First-principles data

Compound & Symmetry & Case & expt. & Functional & Remark & Result \\
\hline
TaWN$_{2}$ & #25 & antimony dopant on a tungsten site (Sb$_{\mathrm{W}}$), 12.5% Sb & - & DFT-r2SCAN & - & N(E) within ~0.4 eV of E$_{F}$ 0.324 states/eV per atom \\
cubic BN(110) & - & 8.9 Å film & BN (cubic, F-43m): electron affinity = -0.3 eV & LAK & - & electron affinity χ 3.74 eV \\
InGa3Sb4 & Amm2 & Sn substituting for Sb (next to 2 Ga and 2 In), 25% Sn & - & DFT-PBE & - & unit cell dimension a 4.395 Å; unit-cell edge length b 9.049 Å; c 12.65 Å; average distance from the dopant site to its 4 nearest neighbors 2.746 Å; ΔV/V (per-atom volumes) -0.038 % \\
TiIrO$_{4}$ & #14 & - & - & DFT-PBEsol & - & formation energy per atom -1.84 eV/atom \\
Si4CGe3 & Pm & S substituting for C (site 2 of 2), 1 in 4 & - & DFT-r2SCAN & - & calculated highest occupied to lowest unoccupied eigenvalue gap 0.000 eV \\
hcp Cu(0001) & #194 & 10.6 Å film & Cu (phase not stated): work function = 4.59 eV (one particular crystal face) & DFT-PBE & - & work function 4.74 eV \\
SnSiO4 & P2 & - & - & SevenNet-0 (machine-learned potential) & - & G$_{VRH}$ 15.69 GPa; polycrystalline Young's modulus (Hill) 38.11 GPa \\
ScZn$_{2}$ & #141 & - & - & DFT-PBE & - & unit cell dimension a 4.244 Å; c 23.11 Å; volumetric mass density 5.608 g cm⁻³; mean NN distance 2.773 Å; closest atom–atom distance 2.769 Å \\
CaRuN$_{2}$ & #160 & neutral calcium vacancy (V$_{\mathrm{Ca}}$), 28-atom cell, from the pure elements & - & DFT-r2SCAN & doubtful: it includes the strain energy of another functional's geometry & ΔE$_{f}$ 2.65 eV \\
orthorhombic GeS & - & 2D sheet, 2 layers & - & DFT (LDA) & doubtful & conduction-band effective mass 1.40 m₀ \\
ordered SnS$_{1.5}$Te$_{0.5}$ & #44 & - & - & DFT-PBE & - & cell volume per atom 27.0 Å^3/atom \\
ordered W$_{0.25}$Mo$_{0.75}$Se$_{0.75}$S$_{0.75}$Te$_{0.5}$ & #6 & - & - & DFT (LDA) & doubtful: it includes the strain energy of another functional's geometry & formation energy per atom -0.71 eV/atom \\
ordered Ba$_{1.25}$Sr$_{0.75}$ZnS$_{3}$ & #6 & - & - & PBE0@PBE & - & calculated bandgap 3.89 eV \\
cubic InN(110) & - & 10.7 Å film & - & PET-OMat-S (machine-learned potential) & - & surface energy σ 1.31 J m⁻² \\
chalcopyrite MgGeAs$_{2}$(110) & - & 6.3 Å film & - & DFT-PBEsol & - & valence band maximum below the vacuum level 5.12 eV \\
Pd2PtCo3O6 & - & (100) film, about 13 Å thick (on the ordered crystal's own axes) & - & DFT (LDA) & - & unit cell dimension a 2.779 Å; unit-cell edge length b 6.662 Å; mean NN distance 1.844 Å; out-of-plane distance between the outermost atoms 12.18 Å \\